First-principles data

Calculations on Ni$_9$Ga$_3$B$_2$C (P$\bar{3}$m1, No. 164) with DFT-r2SCAN (remark: doubtful: the cell and its end members may not have kept one structure) yield an enthalpy of mixing ΔH$_{mix}$ from the Pm$\bar{3}$m end members Ni$_3$GaC and Ni$_3$GaB of 0.415 meV atom⁻¹.